Calculated properties

CsH$_{5}$P$_{2}$O$_{8}$ (No. 2), (100) plane strained biaxially by -1.5% by GW (G0W0 from r²SCAN) → calculated band gap 8.95 eV
C10H14O4Pt (P-1), at 1.5 GPa by DD-RSH-CAM → calculated band gap 5.15 eV
GaAl2P3 (P3m1) by HSE12 → calculated band gap 2.38 eV
Ti$_{3}$Te$_{4}$ (No. 166), keeping the Sn$_{3}$Te$_{4}$ lattice by rev-vdW-DF2 → calculated band gap 0.00 eV
Pb$_{2}$SnTiO$_{6}$ (No. 225) by HSEsol → calculated band gap 3.68 eV
PbSiGe$_{2}$ (No. 38), keeping the SnSiGe$_{2}$ lattice by M06-SX → calculated band gap 0.00 eV
SrIn$_{2}$O$_{4}$ (No. 12) by GW (G0W0 from r²SCAN) → calculated band gap 2.32 eV [lab value: SrIn2O4 (tunnel structure, Pnma): band gap = 3.6 eV]
CBr$_{3}$F (No. 62), under an applied pressure of 1.5 GPa by DD-RSH-CAM → calculated band gap 6.23 eV